Simulation summary

compound; functional; remark; ΔH‡ (298 K), one step, relative to separated reactants [kJ/mol]; activation entropy ΔS‡ at 298 K and 1 bar, elementary step, referenced to the isolated reactants [J/(mol K)]
gas-phase reaction Se(NEt2)2 + H2O → Se(NEt2)(OH) + HNEt2; PBE0-D3(BJ); "not checked against measurements; the barrier from the reactants' complex may be much higher"; 110.4; -154